Calculated properties

ZnBeSeTe [Pmm2], uniaxial [001] strain of +3.6%
functional: GGA-PBEsol
energy relative to the unstrained cell: 5.678 meV/atom
uniaxial stress, positive in tension: 2.388 GPa

2H-WTe2 [P63/mmc], +2% uniaxial strain along [0001], other dimensions held
functional: rev-vdW-DF2
energy relative to the unstrained cell: 1.238 meV/atom
uniaxial stress, positive in tension: 0.781 GPa

HgCs₂Po₂ [C2/m], uniaxial [001] strain of +1.5%
functional: PET-MAD-S 1.6 (machine-learned potential)
energy relative to the unstrained cell: 0.684 meV/atom
uniaxial stress, positive in tension: 0.121 GPa

BeRb₂Cs₂AsP [R3m], biaxially strained by +2.25% in the (0001) plane
functional: r²SCAN
energy relative to the unstrained cell: 3.923 meV/atom
mean in-plane stress, positive in tension: 0.672 GPa

CoCs₂S₂F [P3̄m1], +2.25% uniaxial deformation along [0001], cell otherwise fixed
functional: LDA
energy relative to the unstrained cell: 3.781 meV/atom
uniaxial stress, positive in tension: 2.569 GPa

cubic ZnSe, biaxially strained by +1% in the (110) plane
functional: r²SCAN
energy relative to the unstrained cell: 1.627 meV/atom
mean in-plane stress, positive in tension: 1.215 GPa

CuLuO₂ [R3̄m], +2% biaxial strain parallel to (101̄0), zero out-of-plane strain
functional: r²SCAN
energy relative to the unstrained cell: 12.54 meV/atom
mean in-plane stress, positive in tension: 6.636 GPa

TiHfS₄ [P3̄m1], biaxially strained by +2.4% in the (0001) plane
functional: SCAN+rVV10
energy relative to the unstrained cell: 12.04 meV/atom
mean in-plane stress, positive in tension: 3.922 GPa

Hf₂S₃Se [Pm], biaxially strained by -2.25% in the (100) plane
functional: LDA
energy relative to the unstrained cell: 13.22 meV/atom
mean in-plane stress, positive in tension: -4.178 GPa

2H-SiC [P63mc], +1.5% shear strain between [1-100] and [11-20]
functional: rev-vdW-DF2
energy relative to the unstrained cell: 1.445 meV/atom
shear stress: 2.962 GPa

LaAlSeS [Pm], -1.6% biaxial strain in the (001) plane
functional: r²SCAN
energy relative to the unstrained cell: 4.755 meV/atom
mean in-plane stress, positive in tension: -2.031 GPa

ZnMgSe₂ [P4̄m2], biaxially strained by +0.75% in the (001) plane
functional: r²SCAN
energy relative to the unstrained cell: 0.542 meV/atom
mean in-plane stress, positive in tension: 0.491 GPa

Zn₂Hg₂CdSe₅ [I4̄m2], biaxially strained by -1% in the (001) plane
functional: PET-OMat-S (machine-learned potential)
energy relative to the unstrained cell: 0.865 meV/atom
mean in-plane stress, positive in tension: -0.500 GPa

MoV₆ [R3̄], biaxially strained by -3% in the (0001) plane
functional: MACE-MPA-0 (machine-learned potential)
energy relative to the unstrained cell: 15.61 meV/atom
mean in-plane stress, positive in tension: -6.810 GPa

SnPb2O4 [P1], +3% biaxial strain in the (001) plane
functional: rVV10
energy relative to the unstrained cell: 8.485 meV/atom
mean in-plane stress, positive in tension: 2.469 GPa

gahnite (Al₂ZnO₄), uniaxial [111] strain of -1.5%
functional: r²SCAN
energy relative to the unstrained cell: 2.412 meV/atom
uniaxial stress, positive in tension: -5.450 GPa